Computed values

When (001)-oriented polar orthorhombic Hf0.5Zr0.5O2 (space group Pca2_1) between short-circuited titanium-terminated TiN(111) electrodes (8 cation planes thick, ordered alloy, rock-salt TiN strained to fit the film, abrupt single-domain model, polarization counted from cubic fluorite, polarized from bottom to top, with one O vacancy between cation planes 2 and 3 from the bottom, on a site that is fourfold in the bulk, one per 79 Å², neutral cell) is calculated with PBEsol with a finer k-mesh on r2SCAN+rVV10 geometries (remark: not checked against measurements; the film became distorted at an interface), the E_f(vacancy) (vs. O2 at 0 K, uncorrected) is 6.09 eV.